Computed values

Task: estimate the BEEF-vdW result for tetragonal PtS (-1.5% [100] uniaxial strain, lateral dimensions fixed).
Answer: theoretical minimum vertical band gap 0.290 eV
In the lab, unstrained PtS (P42/mmc) shows an optical gap of 0.8 eV (298 K).

Q: What does LAK give for VMnZn (I4mm) (remark: doubtful: it includes the strain energy of another functional's geometry)?
A: The formation enthalpy is 0.24 eV/atom.

Q: What does HSE06 hybrid DFT give for Mg3Zn2O5 (C2/m)?
A: The minimum first-shell distance around Mg is 2.095 Å and the maximum distance from Mg to its first-shell neighbors is 2.114 Å.

Q: What does MACE-MPA-0 (machine-learned potential) give for CdZn2SeTe2 (Imm2)?
A: The highest Γ-point phonon frequency of the simulation cell is 185.4 cm⁻¹.

Task: estimate the r2SCAN meta-GGA result for In3BN2P2 (P-4m2) (+0.75% biaxial strain in the (001) plane) (remark: without LO-TO splitting).
Answer: highest-frequency Γ mode without LO–TO splitting 640 cm⁻¹

Q: What does PBEsol+DMFT give for VRuO4 (Cmmm)?
A: The largest persistent d-electron local moment in the paramagnet is 0.391 Bohr magnetons, the highest instantaneous on-site magnetic moment of the d electrons is 1.497 Bohr magnetons and the quasiparticle mass enhancement is 1.412.

Q: What does mBJ give for InAsO4 (Cmcm)?
A: The theoretical minimum vertical band gap is 4.229 eV.

Task: estimate the DFT (PBEsol) result for Ti3C2Si MAX phase.
Answer: average DOS within approximately ±0.4 eV of the Fermi level 0.301 states/eV per atom